Simulation summary

r²SCAN predicts that InAl3P2SbAs [Amm2] (at 1.5 GPa) has a cell volume per atom of 23.9 Å3/atom.
HSE06 predicts that WZn₂Ag [No. 123] (remark: doubtful) has an average Fermi velocity of 9.020 10⁵ m/s.